Q: What does r2SCAN+rVV10 give for the reaction O-H* + BCl3 → O-BCl2* + HCl (first ligand exchange) on chlorinated α-Al2O3(0001) (terminal Cl density 5.1 nm⁻², bridging OH density 5.1 nm⁻²) (cell area 1.37 nm²)?
A: The computed pre-reaction bandgap of the thin slab with surface states included is 5.96 eV.

Q: What does HSE06-D3(BJ)//r2SCAN+rVV10 give for the etch step (*N)2(*NH)SiF + H2O(g) → (*N)(*NH)SiF(OH) + *NH (H2O breaking the Si-N back bond (to *N)) on amorphous Si3N4 surface with 4.3 F/nm² and 4.3 NH/nm² (central Si with r(Si–F) = 1.59 Å and r(Si–N) = 1.69, 1.80, 1.84 Å before reaction, scissile bond 1.84 Å, A_cell = 1.16 nm²) (remark: its edge-sharing tetrahedra may be unusually reactive; one patch of a glass that a learned potential made; one site of one small amorphous model; the surface is metastable, as it has a lower form)?
A: The computed post-reaction thin-slab bandgap (products adsorbed, surface states included) is 5.09 eV.

Q: What does HSE06-D3(BJ)//r2SCAN+rVV10 give for the reaction H2 → H* + H* (dissociative adsorption) on monolayer MoS2, with one top S in 16 missing (1.40 nm² cell) (remark: a much lower form of the product may exist; a structure isn't fully relaxed; its k-points omit Γ, so the gap may be too wide)?
A: The computed E_LUMO − E_HOMO of the thin slab after the step (surface states counted, any volatile product removed) is 1.32 eV, the highest occupied level of the slab relative to the vacuum level after the reaction and removal of any gaseous product is -5.28 eV and the slab LUMO energy relative to vacuum after the reaction step (any gaseous product removed) is -3.96 eV.

Q: What does HSE06-D3(BJ)//r2SCAN+rVV10 give for the reaction O-SiHCl2* + NH3 → O-SiCl2(NH2)* + H2 (co-reactant's ligand exchange; following O-H* + SiHCl3 → O-SiHCl2* + HCl; the grafted Si is bonded to one O of the surface) on α-cristobalite SiO2(101) with 4.9 single silanols per nm² (1.63 nm² cell)?
A: The computed pre-reaction bandgap of the thin slab with surface states included is 7.79 eV, the position of the slab's highest filled level on the vacuum scale prior to the reaction step is -9.01 eV, the slab LUMO energy relative to vacuum before the reaction step is -1.22 eV, the computed transition-state bandgap of the thin slab with surface states included is 6.46 eV, the computed E_LUMO − E_HOMO of the thin slab after the step (surface states counted, any volatile product removed) is 7.12 eV and the highest occupied level of the slab relative to the vacuum level after the reaction and removal of any gaseous product is -8.41 eV.

Q: What does HSE06-D3(BJ)//r2SCAN+rVV10 give for the etch step (*Si)Ge(OH)3 + H2O(g) + H2O(g) → *SiH + Ge(OH)4(g) + H2O(g) (H2O breaking the last Ge-Si back bond, with a second H2O as the proton's relay; once the site has reacted with 2 H2O) on Si0.5Ge0.5(100)-(2×1):H (one H per dimer atom) (initial d(Ge-O) = 1.78, 1.79, 1.80 Å and d(Ge-Si) = 2.39 Å at the reacting Ge, 2.39 Å bond broken, cell area 1.22 nm²) (remark: its k-points omit Γ, so the gap may be too wide; may include the relief of strain in an etched pit; one random arrangement of the alloy)?
A: The computed post-step slab gap (thin slab, incl. surface states, free of gaseous products) is 2.20 eV, the highest occupied energy level of the slab relative to vacuum after the reaction step and removal of any gaseous product is -5.28 eV and the lowest unoccupied energy level of the slab relative to vacuum after the reaction step and removal of any gaseous product is -3.08 eV.

Q: What does HSE06-D3(BJ)//r2SCAN+rVV10 give for the etch step (*Si)(*SiH)2SiBr + Br2(g) → (*Si)(*SiH)SiBr2 + *SiHBr (Br2 breaking the Si-Si chain bond) on H-terminated Si(110) (one H per surface Si atom) (cell area 1.25 nm²) (remark: its k-points omit Γ, so the gap may be too wide)?
A: The computed pre-reaction bandgap of the thin slab with surface states is 2.51 eV, the vacuum-referenced highest occupied eigenvalue of the slab prior to the step is -5.71 eV and the lowest unoccupied level of the slab relative to the vacuum level before reaction is -3.20 eV.

Task: estimate the HSE06-D3(BJ)//r2SCAN+rVV10 result for the etch step (*C)2(*CH)CH + HF(g) + HF(g) → (*C)2(*CH)CF + HF(g) + H2(g) (HF replacing H, with a second HF as the proton's relay) on diamond(100)-(2×1), with one H on each dimer atom (1.01 nm² cell) (remark: its k-points omit Γ, so the gap may be too wide; the saddle may be that of another motion).
Answer: computed transition-state bandgap of the thin slab with surface states 2.64 eV